Q: What does HSE06 give for an O vacancy near the interface of nitrided SiO2 on the polar faces of 4H-SiC (4.6 Å into the amorphous SiO2 from interface 1, the Si face, (0001), of 4H-SiC against nitrided SiO2, at a site bonded to 2 Si) (remark: one site in one model; this method missed its lab check)?
A: The defect level (+2/0) above EV of 4H-SiC is 0.00 eV, the E_CBM − ε(+2/0) in 4H-SiC is 3.14 eV, the (+2/0) charge transition level above the a-SiO2 VBM is 2.52 eV and the Ec − E(+2/0), amorphous SiO2 is 4.96 eV.